{"formula": "Mn2SiN3", "sg": "Cmc21", "case": "(001) surface", "xc": "r2SCAN", "surface energy [J/m2]": 1.29}
{"formula": "IrMn2(1 0 3) surface", "sg": "I4/mmm, no. 139", "xc": "r2SCAN", "surface energy [J/m2]": 2.10}
{"formula": "CoFe14Ge(0 0 1) surface", "sg": "Cmmm, no. 65", "xc": "r2SCAN", "surface energy [J/m2]": 2.21}
{"formula": "Pb3Zr8MgC6(11-21) surface", "sg": "P6_3/mcm, no. 193", "xc": "r2SCAN", "surface energy [J/m2]": 1.76}
{"formula": "Cr4CH2(1 0 1) surface", "sg": "Pbam, no. 55", "xc": "r2SCAN", "surface energy [J/m2]": 1.92}
{"formula": "CdCu3As4(3 2 1) surface", "sg": "I-42m, no. 121", "xc": "r2SCAN+rVV10", "remark": "perhaps lowered by a distortion", "surface energy [J/m2]": 0.31}
{"formula": "MnSi(1 1 2) surface", "sg": "P4/mmm, no. 123", "xc": "r2SCAN", "surface energy [J/m2]": 1.32}
{"formula": "AsCl5(2 0 1) surface", "sg": "P4/nmm, no. 129", "xc": "r2SCAN+rVV10", "remark": "perhaps lowered by a distortion", "surface energy [J/m2]": 0.13}
{"formula": "Sn3Fe13(1 1 0) surface", "sg": "Pm-3m, no. 221", "xc": "r2SCAN", "surface energy [J/m2]": 1.72}
{"formula": "Li3GeS2(10-11) surface", "sg": "R-3m, no. 166", "xc": "r2SCAN", "surface energy [J/m2]": 0.61}
{"formula": "Ga4PdCr6(1 1 0) surface", "sg": "Cmc2_1, no. 36", "xc": "r2SCAN", "surface energy [J/m2]": 1.77}
{"formula": "Bi2Ba6O11(1 -1 0) surface", "sg": "P1, no. 1", "xc": "r2SCAN", "surface energy [J/m2]": 0.58}
{"formula": "VSiO3(0001) surface", "sg": "R-3, no. 148", "xc": "r2SCAN", "surface energy [J/m2]": 1.42}
{"formula": "Re3Se4F(0 0 1) surface", "sg": "C2/m, no. 12", "xc": "r2SCAN+rVV10", "surface energy [J/m2]": 0.38}
{"formula": "Pd8CoCa6Si3(1 0 0) surface", "sg": "C2/m, no. 12", "case": "NM calculation", "xc": "PBEsol", "surface energy [J/m2]": 1.17}
{"formula": "HgSe(2 1 1) surface", "sg": "Pnma, no. 62", "xc": "r2SCAN+rVV10", "surface energy [J/m2]": 0.36}
{"formula": "InPd2Ti2(2 0 1) surface", "sg": "P4/mbm, no. 127", "xc": "r2SCAN", "surface energy [J/m2]": 1.51}
{"formula": "Fe4Mn3CrTi3Zr(1 0 1) surface", "sg": "Cm, no. 8", "xc": "r2SCAN", "surface energy [J/m2]": 2.39}
{"formula": "LuMn4Si2", "sg": "P42/mnm", "case": "(310) surface", "xc": "r2SCAN", "surface energy [J/m2]": 1.81}
{"formula": "CsAgI2", "sg": "Cmcm", "case": "(111) surface", "xc": "r2SCAN", "surface energy [J/m2]": 0.12}
{"formula": "Ir2Os3V9B22(10-10) surface", "sg": "P-6m2, no. 187", "xc": "r2SCAN", "surface energy [J/m2]": 3.47}
{"formula": "Hg2PoTe(2 0 1) surface", "sg": "Pbam, no. 55", "xc": "r2SCAN+rVV10", "surface energy [J/m2]": 0.27}
{"formula": "low-temperature Al11Mn4(1 1 0) surface", "xc": "r2SCAN", "surface energy [J/m2]": 1.51}
{"formula": "spinel Al2ZnS4(1 0 0) surface", "xc": "r2SCAN", "remark": "may be polar", "surface energy [J/m2]": 0.87}
{"formula": "Ta7Zr2Sc2C9(1 1 3) surface", "sg": "P-1, no. 2", "xc": "r2SCAN", "surface energy [J/m2]": 1.85}
{"formula": "RbBF4", "sg": "Pnma", "case": "(110) surface", "xc": "r2SCAN", "surface energy [J/m2]": 0.19}
{"formula": "chalcopyrite-type LiPN2(1 0 0) surface", "xc": "r2SCAN", "surface energy [J/m2]": 2.34}
{"formula": "Ga3Mn2(1 0 2) surface", "sg": "P4/mmm, no. 123", "xc": "r2SCAN", "surface energy [J/m2]": 1.08}
{"formula": "TiV2O4", "sg": "Imma", "case": "(001) surface", "xc": "r2SCAN+U", "surface energy [J/m2]": 1.58}
{"formula": "Al2FeTi(3 1 0) surface", "sg": "I4/mmm, no. 139", "xc": "r2SCAN", "remark": "perhaps lowered by a distortion", "surface energy [J/m2]": 1.66}
{"formula": "Co8Mn4Si2AsP(0 0 1) surface", "sg": "P4/mmm, no. 123", "xc": "r2SCAN", "surface energy [J/m2]": 2.13}
{"formula": "Co2KN2(0 0 1) surface", "sg": "I4/mcm, no. 140", "case": "NM calculation", "xc": "PBEsol", "surface energy [J/m2]": 0.35}